Simulation summary

1. ordered Ba1.5Ca0.5CoO4 [P-3m1]: r2SCAN+U Pugh's ductility index (B/G) 2.46, longitudinal sound velocity 4.91 km/s, speed of sound (transverse waves) 2.52 km/s, average speed of sound 2.83 km/s, ΘD 332 K, minimum lattice thermal conductivity κ_min 0.86 W/mK